DFT results

According to r²SCAN, Na7EuGa6AlGe5O24(BH4)2 in P1 has a ΔH_f of -1.7 eV per atom.

At the r2SCAN+rVV10 level, anti-K2NiF4-type OP2Sr4 shows a ΔH_f of -1.8 eV per atom.

According to r2SCAN+rVV10, BaHNaO in F-43m has a ΔH_f of -1.4 eV per atom.

At the r²SCAN level, BF4Ga in P213 shows a ΔH_f of -2.6 eV per atom.

At the r²SCAN level, As2CaO8Th in I-4m2 shows a ΔH_f of -2.5 eV per atom.

At the r2SCAN+rVV10 level, K5SnO3 in C2/m shows a ΔH_f of -1.3 eV per atom.

At the r²SCAN level, LiMgAlP2 in Pna21 shows a ΔH_f of -0.7 eV per atom.

According to r²SCAN, Ir2Nb in I4/mmm (spin polarization neglected) has a ΔH_f of -0.4 eV per atom.

According to r2SCAN+rVV10, BeHg4Se5 in I-4 has a ΔH_f of -0.4 eV per atom.

At the r2SCANh level, As8Mg15N24Sr in P1 (spin polarization neglected) shows a ΔH_f of -0.6 eV per atom.

At the r²SCAN level, AsGa3S3 in R3m shows a ΔH_f of -0.7 eV per atom.

At the r2SCAN+rVV10 level, olivine-type Mg2Se4Si shows a ΔH_f of -1.1 eV per atom.